Computed values

r²SCAN predicts that SnZr<sub>3</sub>NbO<sub>10</sub> (R3m, #160) has a density of states within about 0.4 eV of the Fermi energy of 0.242 states/eV per atom.

r²SCAN+D3(BJ) gives C<sub>24</sub>H<sub>12</sub>Cl<sub>4</sub>N<sub>4</sub>O<sub>2</sub>S<sub>8</sub> (P-1, #2) (at 0.5 GPa) a density of states within about 0.4 eV of the Fermi energy of 0.076 states/eV per atom.

optB88-vdW predicts that WMo<sub>2</sub>TaTe<sub>8</sub> (Imm2, #44) has a density of states within about 0.4 eV of the Fermi energy of 0.350 states/eV per atom.

MVS predicts that ordered Hf<sub>2.5</sub>Zr<sub>0.5</sub>Se<sub>4</sub> (P1, #1) (uniaxial strain ∥ [001]: +1%, transverse dimensions constant) has a density of states within about 0.4 eV of the Fermi energy of 0.449 states/eV per atom.

DFT-LDA gives NbSn<sub>2</sub>TiSe<sub>8</sub> (P3m1, #156) (in the TiSn<sub>2</sub>NbS<sub>8</sub> lattice) a density of states within about 0.4 eV of the Fermi energy of 0.342 states/eV per atom.

v2-sregTM predicts that Sc5SiSe4S (C2/m) (-2% biaxial strain in the (001) plane) has a density of states within about 0.4 eV of the Fermi energy of 0.235 states/eV per atom.

r²SCAN+D3(BJ)-ATM gives Ti<sub>3</sub>C<sub>2</sub>O (C2/m, #12) a density of states within about 0.4 eV of the Fermi energy of 0.330 states/eV per atom.

HSE gives CsCl-type BiTh a density of states within about 0.4 eV of the Fermi energy of 0.753 states/eV per atom.